[BEEF-vdW] Al₆NiCo₃Ru₂ (space group Pmmm, #47), neutral C at an interstitial site, 24-atom cell, from the pure elements (remark: doubtful: it includes the strain energy of another functional's geometry): E_f = 3.23 eV
[r²SCAN+SOC] RuWTaTi (space group P4mm, #99), neutral W vacancy, 32-atom cell, from the pure elements (remark: doubtful: it includes the strain energy of another functional's geometry): E_f = 2.72 eV
[DFT-PBEsol] HgCd₅S₃Se₃ (space group P3m1, #156), neutral Cd on the Hg site, 48-atom cell, from the pure elements: E_f = -0.76 eV
[DFT (r2SCAN)] Pd₂ScY (space group Fm-3m, #225), neutral Sc vacancy, 32-atom cell, from the pure elements: E_f = 1.55 eV
[PET-OMat-S (machine-learned potential)] HfVGaN (space group P-3m1), neutral N vacancy (next to 6 V), 32-atom cell, from the pure elements: E_f = 3.25 eV
[hybrid DFT (HSE06)] NbHf₄C₂N₃ (space group Cm, #8), neutral Hf vacancy (site 2 of 4), 30-atom cell, from the pure elements (remark: doubtful: it includes the strain energy of another functional's geometry): E_f = 3.92 eV
[AM05] Y3TiGa12 (space group P4/mmm), neutral Ga interstitial, 32-atom cell, from the pure elements (remark: doubtful: it includes the strain energy of another functional's geometry): E_f = 0.39 eV
[MACE-MPA-0 (machine-learned potential)] CuCsS (space group Cmcm, #63), neutral Cs vacancy, 36-atom cell, from the pure elements: E_f = 1.86 eV
[DFT (r2SCAN)] Ti₆GeSi₂ (space group P31m, #157), neutral Ge vacancy, 54-atom cell, from the pure elements: E_f = 2.77 eV
[PET-OMat-S (machine-learned potential)] Bi₆TaO₁₂ (space group R-3, #148), neutral Bi interstitial, 38-atom cell, from the pure elements: E_f = 0.83 eV
[PET-MAD-S 1.6 (machine-learned potential)] Ti5Ru6Al (space group Immm), neutral Ti vacancy (site 1 of 3), 24-atom cell, from the pure elements: E_f = 4.91 eV
[SevenNet-l3i5 (machine-learned potential)] PdPt₄Ti₅ (space group P4/mmm, #123), neutral Ti vacancy (site 2 of 3), 40-atom cell, from the pure elements: E_f = 1.87 eV